Calculated properties

Formula & Case & Functional & Remark & Quadrupole coupling C_Q of ¹⁷O [MHz] & Field-gradient asymmetry η \\
\hline
amorphous 1:3:6 indium-gallium-zinc oxide & O atom (bonded to 1 Ga and 2 Zn at 1.83 to 1.97 Å), undefected host, quenched structure no. 4 & r2SCAN & such values missed their lab check; a learned potential made the glass & 6.33 & 0.40 \\